DFT results

Q: What does GGA-PBEsol give for SrCaOTe (P63mc) (remark: without LO-TO splitting)?
A: The highest optical phonon frequency at Γ is 547 cm^-1.

Task: estimate the r²SCAN result for Co3Ni2Rh (P4/mmm, #123).
Answer: magnetic moment 1.4 μB per atom

Task: estimate the r²SCAN result for Ca3WO6 (C2/m) (-1.5% uniaxial strain along [100]).
Answer: longest center-to-vertex distance in the O coordination polyhedron 1.925 Å and avg. transverse strain εT 0.334 %

Task: estimate the r²SCAN result for YNiGa (P63/mmc).
Answer: Hill-averaged shear modulus GH 33.25 GPa, Hill-averaged Young's modulus 89.28 GPa, second-order elastic constant C11 157.9 GPa, second-order elastic constant C12 101.8 GPa, second-order elastic constant C13 74.24 GPa and second-order elastic constant C33 92.44 GPa

Task: estimate the r²SCAN result for Ga2NiPd (P4/mmm, #123).
Answer: cell length a 2.941 Å, c 6.103 Å, density ρ 9.580 g/cm³ and avg. NN distance rNN 2.541 Å

Task: estimate the GGA-PBEsol result for ordered Cd0.25Zn0.75S (R3m, #160) (under 0.5 GPa pressure).
Answer: softest optical mode frequency at q = 0 (negative if unstable) 40.86 cm^-1

Task: estimate the AM05 result for Fe2P-type Pt2Ge.
Answer: DOS near EF (about ±0.4 eV) 0.243 states/eV per atom

Q: What does r²SCAN give for ZnHgBe2Te4 (Pmm2, #25)?
A: The electron effective mass m* is 0.28 m₀.